First-principles data

CsGe2Nb8Te8 (P4/m), no spin by r²SCAN+rVV10 → formation energy -0.7 eV/atom
MgZr (P4/nmm, No. 129) by r²SCAN → formation energy 0.0 eV/atom
LiInSe$_{2}$ (lithium indium selenide) (R$\bar{3}$m, No. 166) by r²SCAN+rVV10 → formation energy -1.0 eV/atom
LaYSiO4Te (Pbcm) by r²SCAN → formation energy -3.2 eV/atom